Computed values

crystal & system & method & remark & result \\
\hline
amorphous In-Ga-Zn oxide (In:Ga:Zn = 2:1:2) & O atom (bonded to 1 In and 3 Zn at 1.95 to 2.22 Å), defect-free, quenched sample 5 & HSE06 on r²SCAN geometries & such values missed their lab check; a learned potential made the glass & ¹⁷O C_Q -1.45 MHz \\
Zn on Ta's site in amorphous Ta50C25N25 & mean over sites & RPBE on r²SCAN geometries & not checked against measurements; a learned potential made the glass; only 2 sites gave a value; sites were chosen for an easy hop of the host's atom & Em into a neighbouring V_Ta 0.08 eV \\
amorphous Ga-Zn mixed oxide with a molar Ga-to-Zn ratio of 5:1 & O atom (bonded to 2 Ga and 1 Zn at 1.85 to 1.94 Å), no defects, quench #5 & HSE06 on r²SCAN geometries & such values missed their lab check; a learned potential made the glass & ¹⁷O C_Q 6.79 MHz \\
RuAl/Hf0.5Zr0.5O2/RuAl capacitor (polar Pca2_1 (001) film, (110) electrodes, short-circuited) & 8 cation planes thick, ordered alloy, CsCl-type RuAl strained to fit the film, abrupt single-domain model, polarization counted from cubic fluorite, with 1/2 O removed and 1/2 F added for each outermost cation at its top interface, at the top electrode & RPBE on r²SCAN+rVV10 geometries & the same calculation in r2SCAN+rVV10 missed its lab check; includes any change in the interface's bonding & ΔφBn on switching P from pointing toward the electrode to pointing away from it -0.70 eV \\
bare (0001) surface of hexagonal La2O3 & etch step CH2F2(g) → CH2F (on 1 La and 1 O) + F (on 3 La), with the surface's La-O formed (CH2F2 breaking its C-F bond), 1.20 nm² supercell & transition-state theory on r²SCAN+rVV10 & not checked against measurements; a lower path may exist & log₁₀ of the barrier-crossing rate (s⁻¹ per free site) from the gas phase at 25 °C and 1 Torr -25.9; log₁₀ of the barrier-crossing rate (s⁻¹ per free site) from the gas phase at 250 °C and 1 Torr -13.8; log₁₀ of the barrier-crossing rate (s⁻¹ per free site) from the gas phase at 600 °C and 1 Torr -7.2; common logarithm of the rate coefficient in s⁻¹ for crossing the barrier from the adsorbed state at 25 °C -21.4; common logarithm of the rate coefficient in s⁻¹ for crossing the barrier from the adsorbed state at 250 °C -6.7; common logarithm of the rate coefficient in s⁻¹ for crossing the barrier from the adsorbed state at 600 °C 1.2 \\
amorphous In-Ga-Zn oxide (In:Ga:Zn = 5:1:6) & O atom (neighbours Zn at 2.02 Å (which has 4 O), Ga at 2.07 Å (5 O), Zn at 2.10 Å (4 O), In at 2.21 Å (5 O); 3.83 Å from the defect) at an O vacancy (charge +2; the missing O was bonded to 4 Zn; nearest metals Zn at 2.0 Å, Zn at 2.1 Å, Zn at 2.1 Å, Zn at 2.3 Å and Ga at 3.3 Å) & r²SCAN with half a core hole & such values missed their lab check; a learned potential made the glass & defect-induced shift of the same atom's O K-edge onset -0.71 eV; centre-of-gravity shift of the O K-edge absorption spectrum with respect to the same atom in the defect-free cell 0.28 eV \\
cubic BN (F-43m) with Ge on 6.25% of the B sites (5.3×10²¹ cm⁻³) & periodic array of neutral dopants, at the undoped r2SCAN lattice, no spin-orbit coupling & TASK on r²SCAN geometries & the same calculation in HSE06 missed its lab check; the Fermi level is uncertain & EF − E_VBM 6.298 eV \\
GaN(0001) with three of every four top Ga atoms bonded to NH2 and the fourth to NH3 & recoil ejection of NH3 from the surface, surface-normal impulse toward the vacuum on all of NH3, linked to the slab by 1 N–Ga bond, its N located 0.55 Å below the uppermost atom, 1.05 nm² cell at 0 K & RPBE on r²SCAN geometries & not checked against measurements & unrelaxed removal energy of neutral NH3 (all atoms fixed) 1.48 eV \\